DFT results

PBEsol+D3(BJ) predicts that a 2D slab of Sb2Ge3O9 (space group P63/m) (1-layer slab) has an E_vac − E_CBM of 2.2 eV. r2SCAN predicts that Cu3Sn (space group P63/mmc) has a DOS within ~0.4 eV of EF of 0.249 states/eV per atom.